Computed values

compound, symmetry, functional, result
rhombohedral Ti₃Nb₃Au₂, "R32, No. 155", rev-vdW-DF2, electronic density of states near the Fermi level (within about 0.2 eV) 0.671 states/eV per atom
tetragonal BaAu₂Si₂, "I4/mmm, No. 139", r2SCAN, electronic density of states near the Fermi level (within about 0.2 eV) 0.355 states/eV per atom
cubic ordered Al₀.₈₇₅In₀.₁₂₅, "Fm3̄m, No. 225", LDA, electronic density of states near the Fermi level (within about 0.2 eV) 0.418 states/eV per atom
Ti2VRh, P4/mmm, optPBE-vdW, electronic density of states near the Fermi level (within about 0.2 eV) 1.082 states/eV per atom; mean magnitude of the group velocity on the Fermi surface 3.191 10⁵ m/s